Simulation summary

Pd6AgAu (space group P4/mmm) | DFT (r2SCAN) | abs(m_spin) on Pd (SOC) 0.20 μ_B | total spin magnetic moment with spin-orbit coupling 1.18 μB per formula unit
Cs6NpO6 (space group R-3) | r2SCAN shifted to the HSE06 gap | static refractive index n(0) 1.83 | ion-clamped dielectric constant 3.35 | RI at 589 nm 1.86 | birefringence in the long-wavelength limit 0.014 | birefringence at a wavelength of 589 nm 0.017 | V_d 32
YAlF6 (space group Fm-3m) | hybrid DFT (HSE06) | calculated minimum direct band gap 9.56 eV | calculated fundamental gap including spin–orbit effects 9.55 eV
SrN2 (space group I4/mmm) | DFT (r2SCAN) | reflectivity at 450 nm 54 % | reflectivity at 550 nm 42 % | reflectivity at 633 nm 59 % | reflectivity at 650 nm 59 %